Simulation summary

r2SCAN+U run on monoclinic copper(I) orthovanadate (space group C2) finished: net magnetic moment μ = 0.00 μB per atom
r2SCAN meta-GGA run on monoclinic RhAlO3 (space group C2/m) finished: net magnetic moment μ = 0.00 μB per atom